First-principles data

DFT (r2SCAN) gives tetragonal PbTiO3 a ⟨ħω_LO⟩ of 65 meV.